a-GaZnO (Ga:Zn = 1:1), O atom (bonded to 3 Ga; 3.72 Å from the defect) at an O vacancy holding one H (charge +1; as H on metal; the missing O was bonded to 2 Ga and 1 Zn; nearest metals Zn at 1.9 Å, Ga at 2.0 Å, Ga at 3.1 Å, Zn at 3.3 Å and Zn at 3.5 Å) / r2SCAN (remark: such values missed their lab check; a learned potential made the glass) / ¹⁷O quadrupole coupling constant (C_Q) 4.58 MHz / η_Q 0.33
Ru (elemental ruthenium) (space group P63/mmc, #194), arsenic atoms randomly occupying ruthenium lattice sites, 3.1 for every 100 atomic sites of the perfect crystal / r2SCAN on PBEsol geometries / Fermi-level DOS per atom 0.76 states/(eV atom)
MgO (space group Fm-3m), Hf on Mg's site, charge +1, spin 1/2, about D4h symmetry / r2SCAN on HSE06 geometries / total net spin on hafnium atoms 0.64 electrons / total net spin on magnesium atoms 0.06 electrons / total net spin on oxygen atoms 0.30 electrons
α-cristobalite SiO2(101) with 4.9 NH2 per nm², etch step (*O)2SiF2 + HF(g) → (*O)SiF3 + *OH (HF breaking the Si-O back bond, with a neighbouring group of the surface as the proton's relay; once the site has reacted with 1 HF), 1.63 nm² cell / r2SCAN+rVV10 (remark: the surface is metastable, as it has a lower form; charges from the smooth valence density) / sum of the Bader charges of the atoms from the gas phase (products adsorbed) -0.37 e
amorphous form of Ga2O3, H atom (of a hydroxyl; nearest O at 0.986 and 1.86 Å; its O has Ga at 1.87 Å (which has 4 O), Ga at 1.96 Å (5 O)) at interstitial H (charge -1; as a hydroxyl; nearest metals Ga at 2.5 Å, Ga at 2.5 Å, Ga at 2.7 Å, Ga at 2.9 Å and Ga at 3.1 Å) / r2SCAN (remark: such values missed their lab check, which had only other elements; a learned potential made the glass; metals trap two of the electrons) / nuclear quadrupole coupling constant C_Q of ²H 0.226 MHz / η_Q 0.11
the reaction HCHO* → CH2* + O* on Rh(111) precovered with 3.0 PF3 per nm², 1.01 nm² cell / optB88-vdW//rev-vdW-DF2 (remark: not checked against measurements) / reaction energy with each species adsorbed separately -0.12 eV
hydroxylated wurtzite ZnO(10-10) with 3.0 terminal OH, 3.0 bridging OH and 3.0 H2O per nm², surface O atom (bonded to Zn, and to Si of the adsorbate; accepting 2 H bonds from O; 0.1 Å above the adsorbate-free surface's top heavy atom) beside the adsorbed product of the step O-H* + SiH2(NEt2)2 → O-SiH2(NEt2)* + HNEt2, adsorbed at an areal density of 0.75/nm² / r2SCAN ΔSCF on r2SCAN+rVV10 geometries (remark: its lab check passed, but had no case like this; the product may have lower forms) / binding energy E_b of the oxygen 1s level with respect to the vacuum level of the surface without adsorbates (calibrated to one measured line) 535.25 eV / oxygen 1s core-electron binding energy shift (ΔCEBE) from the same level in the substrate 0.30 eV / ΔBE_initial(O 1s) vs. substrate peak -0.50 eV / O 1s XPS shift due to final-state effects, measured from the substrate's own peak 0.80 eV
alpha-aluminum(III) oxide (space group R-3c, #167), complex of a fluorine atom occupying an oxygen lattice site and a zirconium atom occupying an aluminum lattice site, minimum-energy configuration at every charge state / r2SCAN (remark: the supercell may bias an open shell's anisotropy; not checked against measurements) / change in formation energy per unit tensile biaxial strain in the (001) plane for charge state +1 with the Fermi level at the valence band maximum -252 meV/% / rate of change of the formation energy with uniaxial-stress tensile strain along [100], q = +1, Fermi energy at the valence band edge, lowest value over orientations -127 meV/% / max. dE_f/dε over orientations (uniaxial stress ∥ [100], tensile ε > 0, q = +1, E_F = E_VBM) -57 meV/%
HfN (hafnium(III) nitride) (space group Fm-3m, #225), potassium atom occupying a hafnium lattice site / PBEsol on r2SCAN geometries (remark: not checked against measurements) / K impurity formation energy, referenced to bulk K and bulk Hf 4.21 eV
TS2 for In–As bond cleavage in In(OH)2(H2O)-AsH2 (InAs cluster model) by aqueous OH⁻, no further explicit waters, etchant at 1 mol/L, hydrolysis; at this point: H transfer / B3LYP-D4/C-PCM / In–As distance to the leaving group 4.227 angstrom / magnitude of the imaginary vibrational frequency 1172 1/cm
V_N–F pair near the Al2O3/GaN(0001) heterointerface, in the GaN, 6.2 Å away from interface 2 with Al2O3, nitrogen face (000-1) / HISS (remark: one site in one model; the same calculation in HSE06 missed its lab check) / ε(+2/0) − E_VBM, GaN 3.08 eV
a-InZnO (In:Zn = 1:2), O atom (bonded to 1 In and 3 Zn at 1.91 to 2.12 Å) (the lower in coupling of 2 such), pristine structure from quench run 7 / LAK on r2SCAN geometries (remark: such values missed their lab check; a learned potential made the glass) / ¹⁷O quadrupole coupling constant (C_Q) 2.75 MHz
zincblende gallium monophosphide, phosphorus vacancy, total magnetic moment 1 μB for q = 0 and 0 μB for q = -1 / HSE06 + one-dimensional multiphonon theory (remark: one charge is never the lowest (negative U); from an extrapolated curve; other routes probably dominate; such values missed their lab check badly, and real capture can be far faster) / direct MPE hole capture cross section at 300 K (initial charge -1) 4.3e-17 cm² / direct MPE hole capture cross section at 150 K (initial charge -1) 2.1e-18 cm² / direct MPE hole capture cross section at 450 K (initial charge -1) 2.7e-16 cm² / nonradiative hole capture coefficient at 300 K, direct multiphonon emission, for a centre initially in charge state -1 6.1e-10 cm³/s / E_a of the hole-capture cross-section σ_p(T) around 300 K (initial charge state q = -1) 0.12 eV
bixbyite diindium trioxide (space group Ia-3, #206), iridium atom occupying an indium lattice site, charge +3, spin 3/2, on the In site with 6 O at a mean 2.18 Å, about S6 symmetry, nucleus: In with 6 O at 2.11 to 2.27 Å, 3.88 Å from the atom with the most spin, mean of 6 alike / PBEsol on HSE06 geometries / quadrupolar coupling constant C_Q of ¹¹⁵In -140 MHz / spin density integrated over the atom's Voronoi cell 0.002 electrons
a-InGaO (In:Ga = 1:5), Ga atom (bonded to 4 O; 3.42 Å from the defect) at an O vacancy holding one H (charge +1; as H on metal; the missing O was bonded to 3 Ga; nearest metals Ga at 1.9 Å, Ga at 2.2 Å, Ga at 2.5 Å, Ga at 3.4 Å and Ga at 3.4 Å) / r2SCAN (remark: such values missed their lab check; a learned potential made the glass; includes a lasting rearrangement of the glass) / NQCC C_Q for Ga-71 22.6 MHz / η_Q 0.72
reaction Ti(N(CH3)2)2Cl2* → Ti(N(CH3)2)Cl2* + N(CH3)2* on Si-terminated C54-TiSi2(111) precovered with 13.9 H per nm², in-plane cell area 1.36 nm² / optB88-vdW//rev-vdW-DF2 (remark: the same calculation in rev-vdW-DF2 missed its lab check on clean surfaces' barriers; the surface itself rearranges; the layer rearranges into a higher form than its reference, and a lower one may exist; may include a further rebuilding of the surface; getting through the layer probably has a higher barrier) / forward barrier E_a,fwd, referenced to the adsorbed reactant 0.53 eV / E_TS − E(gas-phase reactant) -0.34 eV
AbC–BaaB-stacked antiparallel van der Waals heterobilayer of GaSe-type AlSe on PtSe2, stacking listed bottom to top, anions in uppercase, layers strained to a common in-plane lattice constant / r2SCAN+rVV10 (remark: not checked against measurements) / energy relative to AbC AccA stacking -2.57 meV per unit cell / van der Waals gap (distance between facing atomic planes) 3.221 angstrom / change in electrostatic potential from the bottom vacuum to the top vacuum 160.1 mV / rigid-layer shear (C) mode frequency 15.0 1/cm / layer-breathing phonon frequency with the layers treated as rigid 27.3 1/cm / 2D electron density lost by the bottom layer to the top layer -4.16 ×10¹² cm⁻²
thermal ALD process for Mo5Si3 with MoF6 as the first precursor and SiH3Cl as the second reactant on Si-terminated Mo5Si3(110), doses: 10 Pa for 2 s then 100 Pa for 10 s, with 5 s purges / a mean-field microkinetic model on rev-vdW-DF2 (worse than guessing on published processes) (remark: this model missed its lab check; some by-products' volatility is assumed; saturation is unsure, as dense layers rebuild the surface; self-limited growth, off the film's composition) / net Mo atom uptake per ALD cycle at 200 °C 0.23 atoms/nm² / net Si atom uptake per ALD cycle at 200 °C 0.013 atoms/nm²
one Si atom on free-standing monolayer hexagonal BN containing one divacancy, deepest site / r2SCAN+rVV10 (remark: bonds of the sheet break open) / absolute height relative to the sheet midplane 0.00 angstrom / QTAIM charge of Si 2.25 e / magnetic moment in the PAW sphere of Si 0.00 Bohr magnetons / shortest guest–sheet Si–N distance 1.77 angstrom / shortest guest–sheet Si–B distance 2.08 angstrom / maximal single-atom displacement in the host sheet 0.62 angstrom
bare NiSi(010), in the setting Pnma, whose b is the shortest axis, recoil ejection of Si from the surface, kick along the outward normal to the Si atom, which has 4 Si-Ni and 1 Si-Si bonds to the surface and lies 0.01 Å below the highest atom, 1.13 nm² cell at 0 K, one trajectory after a recoil of 7.208 eV / r2SCAN molecular dynamics / outward normal displacement of Si at t = 7.75 fs 0.54 angstrom / outward normal displacement of Si at t = 15.96 fs 1.07 angstrom / outward normal displacement of Si at t = 23.47 fs 1.52 angstrom / outward normal displacement of Si at t = 33.77 fs 2.05 angstrom / outward normal displacement of Si at t = 45.98 fs 2.56 angstrom / outward normal displacement of Si at t = 60.39 fs 3.05 angstrom
Hf0.5Zr0.5O2:Tm (6.25 cat%) in the monoclinic P21/c phase with compensating V_O on 1.56% of sites, zero stress, one Hf15Zr15Tm2O63 special quasirandom structure (SQS) / LDA (remark: not checked against measurements) / min(a_pc, b_pc, c_pc) 5.098 angstrom / intermediate pseudocubic lattice parameter 5.162 angstrom / largest pseudocubic lattice parameter 5.252 angstrom
aniline adsorbed on AlN(10-10), with one F on each top Al and one H on each top N, coverage 1.08 per nm², intact / RPBE-D3//r2SCAN+rVV10 (remark: not checked against measurements) / ΔE_ads (negative means binding) -0.77 eV
CaF2 (space group Fm-3m), interstitial Ar, in the lowest form on its migration path / r2SCAN (remark: not checked against measurements) / triply degenerate eigenvalue of the elastic dipole tensor (q = 0, > 0 for dilatation of the crystal) 12.1 eV
monoclinic hafnium(IV) oxide (space group P21/c, #14), complex of a nitrogen atom occupying an oxygen lattice site and a tantalum atom occupying a hafnium lattice site, 4-fold Hf-coordinated O site, mean distance 2.20 Å, total magnetic moment 1 μB for q = +1 and 0 μB for q = 0, metastable configuration for q = +1 / HSE06 (remark: one charge is never the lowest (negative U); such energies were too low in their lab check) / vertical transition energy for radiative electron capture, initial charge state +1 3.21 eV / vertical optical transition energy for electron ionization at q = 0 5.65 eV